First-principles data

Compound & Symmetry & System & Theory & avg. 1NN radial relaxation around the defect (+ outward, − inward) [angstrom] & Maximum change in position of a host atom [angstrom] \\
\hline
CoGeTe & Pbca & neutral Co vacancy, 24-atom cell & r²SCAN & 0.018 & 0.170 \\